DFT results

## MgRu6Si5 in Immm
HSE06 results
calculated band gap: 0.00 eV